Compound	Theory	W_sep [J m-2]	Shortest nearest-neighbour distance across the interface [Å]	Interfacial contact potential [eV]
hexagonal BaAg5(11-21) covered by tetragonal MoO2(100)	r2SCAN+rVV10	1.15	2.37	2.97